At the DFT-r2SCAN level, WTeO5 (P21) shows a theoretical bandgap of 2.75 eV. According to DFT-HSE06, alpha-P4S5 has a theoretical bandgap of 3.13 eV.